Simulation summary

1. AbbA BaaB stacking of GaSe-type Ga$_2$SSe (S-Ga-Ga-Se from the bottom) on GaSe-type Ga$_2$SSe (Se-Ga-Ga-S from the bottom), stacking listed bottom to top, anions in uppercase: DFT-LDA (remark: not checked against measurements) interlayer spacing between the facing atomic planes 3.031 Å, interlayer shear mode of rigid layers 14.9 cm-1, interlayer breathing mode of rigid layers 28.2 cm-1
2. vdW heterojunction of 1L MgCl$_2$ on 1L GaS with antiparallel AbbA-BaC stacking order, stacking listed bottom to top, anions in uppercase, layers strained to a common in-plane lattice constant: r2SCAN+rVV10 (remark: not checked against measurements) interlayer spacing between the facing atomic planes 3.187 Å, electrostatic potential step (vacuum above minus below) 86.5 mV, interlayer shear mode of rigid layers 17.9 cm-1, interlayer breathing mode of rigid layers 37.2 cm-1, electron transfer from the lower layer to the upper -2.12 ×10¹² cm⁻²
3. parallel bilayer of Bi2Te3 in AbCaB AbCaB stacking, stacking listed bottom to top, anions in uppercase: r2SCAN+rVV10 interlayer spacing between the facing atomic planes 3.222 Å, interlayer shear mode of rigid layers 8.5 cm-1, interlayer breathing mode of rigid layers 17.3 cm-1
4. PtSSe(Se-Pt-S)/PtSe$_2$ in AbC AbC stacking, PtSSe on top and its atoms listed from the bottom, stacking listed bottom to top, anions in uppercase, layers strained to a common in-plane lattice constant: r2SCAN+rVV10 (remark: not checked against measurements) interlayer spacing between the facing atomic planes 2.973 Å, electrostatic potential step (vacuum above minus below) -706.0 mV, interlayer shear mode of rigid layers 17.6 cm-1, interlayer breathing mode of rigid layers 21.5 cm-1, electron transfer from the lower layer to the upper -0.65 ×10¹² cm⁻²
5. bilayer of WSiGeN4 (N-Si-N-W-N-Ge-N from the bottom) on WSiGeN4 (N-Ge-N-W-N-Si-N from the bottom) in AbBcBbA BaAcAaB stacking, stacking listed bottom to top, anions in uppercase: optB86b-vdW (remark: not checked against measurements) interlayer spacing between the facing atomic planes 2.849 Å, interlayer shear mode of rigid layers 21.3 cm-1, interlayer breathing mode of rigid layers 27.4 cm-1
6. parallel bilayer of H-WTe2 on ZrS2 in AbC AbA stacking, stacking listed bottom to top, anions in uppercase, layers strained to a common in-plane lattice constant: optB86b-vdW (remark: not checked against measurements; rough, as the gap is nearly or fully closed; sensitive to the choice of valence shells) interlayer spacing between the facing atomic planes 3.103 Å
7. parallel-stacked bilayer WSi$_2$N$_4$ (AbBcBbA BcCaCcB), under -4% biaxial strain, stacking listed bottom to top, anions in uppercase: DFT-LDA (remark: not checked against measurements) interlayer spacing between the facing atomic planes 3.017 Å, electrostatic potential step (vacuum above minus below) 82.6 mV, interlayer shear mode of rigid layers 11.9 cm-1, interlayer breathing mode of rigid layers 22.2 cm-1, mean electrostatic potential at the upper layer's atoms minus the lower's 80.0 mV
8. bilayer of GaSe-type GaInS2 (S-Ga-In-S from the bottom) in AbbA BaaB stacking, stacking listed bottom to top, anions in uppercase: r2SCAN+rVV10 interlayer spacing between the facing atomic planes 3.130 Å, interlayer shear mode of rigid layers 14.8 cm-1, interlayer breathing mode of rigid layers 28.7 cm-1
9. a bilayer of ZrSSe (S-Zr-Se from the bottom) on ZrS2 in AbC AbC stacking, sites lettered from the bottom, anions in capitals, strained to a common lattice: r2SCAN+rVV10 (remark: not checked against measurements) interlayer spacing between the facing atomic planes 3.005 Å, electrostatic potential step (vacuum above minus below) -48.0 mV, interlayer shear mode of rigid layers 18.8 cm-1, interlayer breathing mode of rigid layers 37.6 cm-1, electron transfer from the lower layer to the upper -0.23 ×10¹² cm⁻²
10. a parallel bilayer of MgBr2 on ZrSe2 in AbC AbC stacking, sites lettered from the bottom, anions in capitals, strained to a common lattice: rev-vdW-DF2 (remark: not checked against measurements; sensitive to the choice of valence shells) interlayer spacing between the facing atomic planes 3.156 Å
11. van der Waals bilayer of WSSe in AbA BcB registry with the Se sides of its two Se-W-S layers facing each other, out-of-plane pressure of 2 GPa, stacking labeled bottom to top, anions in uppercase: rev-vdW-DF2 (remark: not checked against measurements; sensitive to the choice of valence shells) interlayer spacing between the facing atomic planes 3.025 Å
12. bilayer of HfSSe (S-Hf-Se from the bottom) on ZrS$_2$ in AbC AcB stacking, stacking listed bottom to top, anions in uppercase, layers strained to a common in-plane lattice constant: DFT-LDA (remark: not checked against measurements) interlayer spacing between the facing atomic planes 2.872 Å, electrostatic potential step (vacuum above minus below) 46.3 mV, interlayer shear mode of rigid layers 14.3 cm-1, interlayer breathing mode of rigid layers 36.0 cm-1
13. bilayer of H-WSTe (Te-W-S from the bottom) on H-WSTe (S-W-Te from the bottom) in AbA BaB stacking, stacking listed bottom to top, anions in uppercase: optB86b-vdW (remark: not checked against measurements; sensitive to the choice of valence shells) interlayer spacing between the facing atomic planes 3.484 Å
14. AbbA BccB stacking of GaSe-type In$_2$SeTe (Te-In-In-Se from the bottom) on GaSe-type In$_2$SeTe (Se-In-In-Te from the bottom), stacking listed bottom to top, anions in uppercase: optB86b-vdW (remark: not checked against measurements; sensitive to the choice of valence shells) interlayer spacing between the facing atomic planes 3.276 Å
15. bilayer of GaSe-type GaInSe2 (Se-Ga-In-Se from the bottom) on SnSe2 in AbC AbbA stacking, stacking listed bottom to top, anions in uppercase, layers strained to a common in-plane lattice constant: optB86b-vdW (remark: not checked against measurements; sensitive to the choice of valence shells) interlayer spacing between the facing atomic planes 3.005 Å
16. parallel-stacked bilayer MoSi$_2$N$_4$ (AbBcBbA BcCaCcB), under -2% biaxial strain, stacking listed bottom to top, anions in uppercase: optB86b-vdW (remark: not checked against measurements) interlayer spacing between the facing atomic planes 2.991 Å, electrostatic potential step (vacuum above minus below) 107.8 mV, interlayer shear mode of rigid layers 16.5 cm-1, interlayer breathing mode of rigid layers 32.6 cm-1, mean electrostatic potential at the upper layer's atoms minus the lower's 105.4 mV